Computed values

| crystal | symmetry | case | method | remark | electron effective mass m* [m₀] |
|---|---|---|---|---|---|
| AgHgSI | Pmma | under biaxial strain of +2.4% in the (001) plane | LMBJ | - | 0.37 |
| SbGa₃Se₄Te₂ | Cm | -0.8% uniaxial strain parallel to [100] | DFT-PBEsol | - | 0.46 |
| Ga2B3N5 | Cm | -0.75% biaxial strain in the (010) plane | DFT (r2SCAN) | - | 0.43 |
| Sr₂Lu₂O₅ | P4/mmm | - | DFT (LDA) | - | 0.35 |
| Ba₃Mg₄Zn₂Sb₆ | P31m | - | hybrid DFT (HSE06) | - | 0.30 |
| Na₂InGaTe₄ | I-42m | - | SCAN+rVV10 | - | 0.14 |
| Sr₄Zr₃O₁₀ | I4/mmm | +3% [100] uniaxial strain, lateral dimensions fixed | DFT-PBEsol | - | 0.52 |
| NaMg₂AlSeS₃ | Cm | under biaxial strain of -2% in the (010) plane | GLLB-SC | - | 0.30 |
| C₇H₃F₂N | P2₁/m | under 4 GPa | HSE06+D3(BJ) | doubtful | 1.86 |
| Al₂TeO₆ | P-31m | under biaxial strain of -3% in the (11-20) plane | hybrid DFT (HSE06) | - | 0.38 |
| Na₂PbSiSe₄ | I-42m | - | DFT (r2SCAN) | - | 0.58 |
| CdZn3S3Te | R3m | - | DFT-PBEsol | - | 0.13 |